With r2SCAN, we obtain for MnNiRhGa (F-43m) a rigidity modulus of 77.4 GPa, a modulus of elasticity in tension of 203 GPa, a Poisson's ratio ν of 0.31, a volumetric mass density of 9.15 g/cm^3, a bulk modulus of elasticity of 183 GPa and an elastic anisotropy (universal index) of 1.1. With r2SCAN, we obtain for Zr₄Ru₂Rh (R-3m) a rigidity modulus of 51.3 GPa, a modulus of elasticity in tension of 139 GPa, a Poisson's ratio ν of 0.35, a volumetric mass density of 8.24 g/cm^3, a bulk modulus of elasticity of 154 GPa and an elastic anisotropy (universal index) of 1.4. Calculations on IrAsSe (Pca21) with r2SCAN yield a rigidity modulus of 110 GPa, a modulus of elasticity in tension of 270 GPa, a Poisson's ratio ν of 0.23, a volumetric mass density of 10.8 g/cm^3, a bulk modulus of elasticity of 166 GPa and an elastic anisotropy (universal index) of 0.24. In the lab, IrAsSe (pyrite-type derivative) shows a density of 10.97 g/cm³ (298 K, X-ray density). With r2SCAN, we obtain for Ag₅In₂Ga₂ (C2/m) a rigidity modulus of 12.9 GPa, a modulus of elasticity in tension of 36.6 GPa, a Poisson's ratio ν of 0.42, a volumetric mass density of 8.75 g/cm^3, a bulk modulus of elasticity of 68.1 GPa and an elastic anisotropy (universal index) of 13.